First-principles data

| compound | symmetry | method | theoretical band-gap energy [eV] |
|---|---|---|---|
| K₂MgI₄ | I4/mmm | HSE06 | 3.42 |